{"formula": "Ca4K2RbCsSb4", "sg": "I4mm", "xc": "LDA", "remark": "doubtful: it includes the strain energy of another functional's geometry", "formation energy referenced to the P4mm phases of RbKCa2Sb2 and CsKCa2Sb2 [meV/atom]": 0.333}
{"formula": "SnMg2SiAs4", "sg": "I-4", "xc": "PBEsol", "remark": "doubtful", "static relative permittivity": 13.5}
{"formula": "calcium titanate-type Al2MgO4", "case": "Cd_Mg center, 1 of 6 replaced", "xc": "r2SCAN+rVV10", "remark": "doubtful: it includes the strain energy of another functional's geometry", "energy of substitution [eV]": 4.37}
{"formula": "SnInAg5", "sg": "P4/mmm", "case": "Va_In^{0} center, 28-atom simulation cell, with respect to the elemental phases", "xc": "PET-OMAD-S (machine-learned potential)", "energy of formation [eV]": 1.19}
{"formula": "Ga5Ge", "sg": "Cmmm", "xc": "SevenNet-0 (machine-learned potential)", "atomic volume [A^3/atom]": 19.2}
{"formula": "La2PtPd2", "sg": "Immm", "xc": "LDA", "DOS within ~0.2 eV of EF [states/eV per atom]": 0.579}
{"formula": "SnRhIrLaP", "sg": "P4/nmm", "case": "Va_La^{0} center, 30-atom simulation cell, with respect to the elemental phases", "xc": "r2SCAN+SOC", "energy of formation [eV]": 4.68}
{"formula": "tetragonal MoGe2", "case": "Nb_Mo center, 1 of 9 replaced", "xc": "PBEsol", "DOS within ~0.4 eV of EF [states/eV per atom]": 0.288}